Simulation summary

reaction Zr(CH3NCH2)(N(CH3)2)3* → Zr(N(CH3)2)3* + CH3NCH2* on Si-terminated ZrSi2(021) (axes c < a < b) by RPBE//rev-vdW-DF2 -> activation energy from the adsorbed reactant 1.17 eV
hydroxylated m-HfO2(-111) with 2.3 terminal and 2.3 bridging OH groups per nm², band of the O-H stretch of hydrogen-bonded OH bonded to two Hf (one mode per cell) at the reacting site after the step O-H* + SiMe3Cl → O-SiMe3* + HCl, slab model with a cell area of 1.3 nm² by r2SCAN+rVV10 (remark: not checked against measurements; the product may have lower forms) -> per-cell infrared absorption intensity for light polarized normal to the surface 45 km/mol
gaseous SnF4, name: tin tetrafluoride by ωB97X-D3(BJ) -> stockholder (Hirshfeld) charge on Sn 0.98 e, Hirshfeld charge per F atom -0.25 e
free-standing wurtzite (P6_3mc) AlN(0001) slab with 6 cation layers, (2×2) cell, OH⁻(ads) on the (+) face, H⁺(ads) on the (−) face, 4 of each per 33 Å² by r2SCAN+rVV10 (remark: not checked against measurements) -> average cation Bader charge in cation layer 1 (counted from the positive polar surface) 2.47 e, average cation Bader charge in cation layer 2 (counted from the positive polar surface) 2.43 e, average cation Bader charge in cation layer 3 (counted from the positive polar surface) 2.41 e, average cation Bader charge in cation layer 4 (counted from the positive polar surface) 2.41 e, average cation Bader charge in cation layer 5 (counted from the positive polar surface) 2.41 e, average cation Bader charge in cation layer 6 (counted from the positive polar surface) 2.41 e
Si-doped 180° (010) domain wall (Si on the Hf site) in the polar orthorhombic Pca2_1 phase of HfO2, unflipped tetragonal distortion, zero polar-layer shift across the wall, q = 0, defect at x = 0, y = 0, z = 0 of the nonpolar parent cell, areal density 1/(53 Å²) on the wall by r2SCAN on r2SCAN+rVV10 geometries (remark: not checked against measurements; the wall slides freely from some places; the wall is held partway through a step, so it depends on the defects' spacing) -> energy of attraction between the defect and the domain wall (negative if they repel) 0.898 eV
restructured amorphous Si3N4 surface bearing NH2 and NH following exchange of 0.9 NH2 per nm² for chlorine, reaction NH2(surface) + 1/2 Cl2(g) → Cl(surface) + 1/2 N2(g) + H2(g), in-plane supercell area: 1.16 nm2 by rev-vdW-DF2//r2SCAN+rVV10 (remark: not checked against measurements; its edge-sharing tetrahedra may be unusually reactive; one patch of a glass that a learned potential made) -> coverage-averaged reaction energy, 0 → this coverage -0.59 eV
adsorbate-free anatase TiO2(101), ordered monolayer of the alcohol C8H18O (R-OH → RO* + H*, R = octyl, H* on a surface anion), 5.17 molecules/nm², 2 per cell by r2SCAN+rVV10 on rev-vdW-DF2 geometries (remark: this kind of calculation missed its lab check; such changes were mostly too negative; protons moved, so the layer isn't quite the equation's product) -> ΔΦ (vacuum level shift, no band bending) -1.75 eV
amorphous InGaZnO4 with 6.9 OH per nm², O atom (bonded to Mo; accepting an H bond from O) of intact adsorbed MoO2Cl2, coverage 0.86 per nm² by r2SCAN ΔSCF on r2SCAN+rVV10 geometries (remark: not checked against measurements; one small patch, and a learned potential made the glass; the surface is metastable, as it has a lower form; partly dissociated, with a bond stretched by over 18%; at best metastable, as a reacted form is lower; a bond of the surface opens) -> O 1s binding energy minus that of O bonded to Mo in gaseous MoO2Cl2 -2.74 eV, O 1s BE shift, initial-state part (reference: O bonded to Mo in gas-phase MoO2Cl2) -1.23 eV, final-state effect on the O 1s core-electron binding energy shift from O bonded to Mo in gaseous MoO2Cl2 -1.51 eV
bare TiN(100), reaction MoO2Br2 → MoO2Br* + Br* at a full inhibitor layer of acetylacetone (enol) (bound by Hacac → C5H7O2* + ½ H2; 3.4 per nm²), less one molecule per cell,, 1.78 nm² cell by rev-vdW-DF2//r2SCAN+rVV10 (remark: not checked against measurements; from a constrained structure, not a true saddle; the top may be a constrained point on the way into the layer) -> TS energy relative to separated reactants -0.64 eV, inhibitor-induced shift in transition-state energy (inhibited minus uninhibited surface, each at its best site) 2.84 eV
[Ge(HPO4)(OH)4]²⁻ dianion in the aqueous phase, trigonal bipyramidal, singlet, ligand bound by 1 phosphoryl O, protonated at phosphoryl O; ligand, in any protonation state: phosphate by ωB97M-V/SMD//B3LYP-D4 with no outer waters -> energy of the highest occupied molecular orbital -9.662 eV, LUMO energy level (E_LUMO, potentially a diffuse state) 0.757 eV, implicit-solvent free energy of solvation -857.7 kJ/mol, electric dipole moment μ (centre-of-mass origin) 14.25 D
clean RuAl(110) surface, surface Ru atom (bonded to 6 Al and 4 Ru, and to 2 C of the adsorbate; 0.2 Å above the adsorbate-free surface's top heavy atom; one of 2 alike) beside intact adsorbed hexafluorobutadiene, 1.00 nm⁻² coverage by PBEsol ΔSCF on r2SCAN+rVV10 geometries (remark: its lab check passed, but had no case like this; its calibration, in a metal, may not carry over; at best metastable, as a reacted form is lower) -> ruthenium 3d5/2 electron binding energy below the Fermi level after calibration against a single experimental peak 279.09 eV
gaseous Mo(iBu)F5 by PBE0-D3(BJ) -> R(Mo-C), central atom-ligand 2.117 Å, shortest Mo-F distance, centre to ligand 1.837 Å, max. Mo-F bond length (central atom to ligand) 1.857 Å, IAO atomic charge at the Mo centre 2.15 e, Bader partial charge on the Mo centre 2.91 e
α-cristobalite SiO2(101) with 4.9 single silanols per nm², Ga atom (bonded to 3 F, and to O of the surface) of intact adsorbed GaF3, coverage 0.61 per nm² by HSE06 ΔSCF on r2SCAN+rVV10 geometries (remark: not checked against measurements) -> XPS chemical shift of Ga 2p3/2 vs. Ga bonded to 3 F in GaF3(g) -2.23 eV
bare tungsten(110), Mo(CO)6 adsorbed on a full inhibitor layer of iodoethane (bound by EtI → C2H4* + I* + ½ H2; 2.7 per nm²), 1.48 nm² periodic slab model by transition-state theory on optB88-vdW//r2SCAN+rVV10 (remark: not checked against measurements; with estimated vibrations) -> base-10 logarithm of the rate constant for desorption of the intact molecule in s⁻¹ at 150 °C 11.4, base-10 logarithm of the rate constant for desorption of the intact molecule in s⁻¹ at 250 °C 12.3, base-10 logarithm of the rate constant for desorption of the intact molecule in s⁻¹ at 350 °C 13.0
the gas-phase dissociative ionization e⁻ + ZrF4(CO) → ZrF3(CO) + F⁺ + 2 e⁻ by B2GP-PLYP-D3(BJ)//ωB97X-D3(BJ) (remark: not checked against measurements) -> 0 K thermochemical threshold energy 23.86 eV
SrPt2As2 (P4/nmm), r2SCAN structure by GGA-PBEsol -> ⟨vF⟩ 5.21 ×10⁵ m/s